First-principles data

N on O's site with added H near the interface of amorphous SiO2 on amorphous InGaZnO4 (model 2), 3.5 Å into the amorphous InGaZnO4 from interface 2 / HSE06 hybrid DFT (remark: one site in one model; a metastable level; the glass itself may hold the carrier; the passivant doesn't stay bonded at the defect; this method missed its lab check) / (+1/0) charge transition level above the a-InGaZnO₄ VBM: 0.90 eV